Simulation summary

| Compound | Symmetry | System | Functional | Cubic anharmonicity of the forces at classical thermal amplitudes as a percentage of the harmonic term | % of heat-carrying phonon scattering from 4ph processes | Wigner coherence term as a percentage of total κ$_{L}$ |
|---|---|---|---|---|---|---|
| Y$_{2}$Ti$_{2}$O$_{5}$Te$_{2}$ | I4/mmm | absolute temperature 600 K | r²SCAN+rVV10 | 25 | 10 | 12 |
| MgSb | Pbca | at 300 K | r²SCAN+rVV10 | 23 | 10 | 4 |
| Al$_{2}$TiO$_{5}$ (aluminum titanium oxide) | Cmc2$_{1}$ | absolute temperature 300 K | DFT (r2SCAN) | 12 | 15 | 14 |
| TlTbTe$_{2}$ (thallium terbium telluride) | R$\bar{3}$m | absolute temperature 300 K | r²SCAN+rVV10 | 22 | 17 | 6 |
| LiF | Fm-3m | at 300 K | DFT (r2SCAN) | 18 | 22 | 2 |
| MoPt2-type VPt$_{2}$ | - | absolute temperature 600 K | DFT (r2SCAN) | 22 | 15 | 2 |
| La$_{3}$AsO$_{3}$ | C2/m | absolute temperature 300 K | DFT (r2SCAN) | 16 | 7 | 10 |
| CaGeIrO$_{6}$ | P$\bar{3}$1c | absolute temperature 300 K | DFT (r2SCAN) | 14 | 4 | 3 |
| CaZnOSe | P6$_{3}$mc | absolute temperature 300 K | DFT (r2SCAN) | 22 | 12 | 2 |
| SrRh$_{2}$(SeO$_{3}$)$_{4}$ | P2/m | absolute temperature 300 K | DFT (r2SCAN) | 15 | 13 | 6 |
| PbAs$_{2}$O$_{6}$ | P$\bar{3}$1m | absolute temperature 600 K | DFT (r2SCAN) | 16 | 12 | 10 |
| ZnB4O7 | Cmcm | at 600 K | DFT (r2SCAN) | 14 | 7 | 11 |
| CdZnS2 | Pna21 | at 300 K | DFT (r2SCAN) | 22 | 19 | 1 |
| NiGa$_{2}$S$_{4}$ (nickel gallium sulfide) | C2 | absolute temperature 600 K | DFT (r2SCAN) | 27 | 15 | 10 |
| MnInCr$_{4}$S$_{8}$ (manganese indium chromium sulfide) | F$\bar{4}$3m | absolute temperature 600 K | DFT (r2SCAN) | 26 | 7 | 6 |
| Zr2SeS3 | C2/m | at 300 K | r²SCAN+rVV10 | 18 | 9 | 3 |
| SrCa$_{2}$SnSe$_{4}$ (strontium calcium tin selenide) | P2/m | absolute temperature 300 K | r²SCAN+rVV10 | 20 | 19 | 15 |
| Ba$_{7}$Ti$_{2}$Nb$_{4}$O$_{21}$ (barium titanium niobium oxide) | R$\bar{3}$m | absolute temperature 600 K | DFT (r2SCAN) | 22 | 13 | 39 |
| Ba$_{4}$Ga$_{6}$O$_{12}$S | I$\bar{4}$3m | absolute temperature 300 K | DFT (r2SCAN) | 17 | 18 | 34 |
| Ba$_{2}$Cd$_{2}$O$_{2}$TeSe | P3m1 | absolute temperature 300 K | r²SCAN+rVV10 | 24 | 11 | 2 |
| SrBe$_{3}$O$_{4}$ (strontium beryllium oxide) | P$\bar{6}$2c | absolute temperature 300 K | DFT (r2SCAN) | 13 | 7 | 5 |
| Mn3Pt | P-4m2 | at 300 K | DFT (r2SCAN) | 16 | 6 | 3 |
| Rh | - | absolute temperature 600 K | DFT (r2SCAN) | 21 | 40 | 0.00 |
| MgZnO$_{2}$ (magnesium zinc oxide) | P3m1 | absolute temperature 300 K | DFT (r2SCAN) | 19 | 11 | 3 |